{"formula": "titanium iron nitride (Ti₅FeN₆)", "sg": "C2/m", "case": "(010) surface plane, slab thickness = 8.9 Å", "xc": "HSE12s", "remark": "not the ground state", "magnetic moment [μB/atom]": 0.27}
{"formula": "Ti-Co-Ga compound Ti₂Co₃Ga", "sg": "P3̄m1", "case": "(101̄0) surface plane, slab thickness = 10.6 Å", "xc": "DFT (PBEsol)", "magnetic moment [μB/atom]": 0.10}
{"formula": "BaSr2CrF8", "sg": "P-1", "xc": "DFT (PBEsol)", "magnetic moment [μB/atom]": 0.33}
{"formula": "yttrium iron fluoride (YFeF₆)", "sg": "Fm3̄m", "case": "(001) surface plane, slab thickness = 8.2 Å", "xc": "TASK", "magnetic moment [μB/atom]": 0.62}